Computed values

Hf4As8O27 in P2_1; r2SCAN; magnetic moment 0.00 μ_B/atom
RbTi10O2N9 in R-3m; r2SCAN; magnetic moment 0.00 μ_B/atom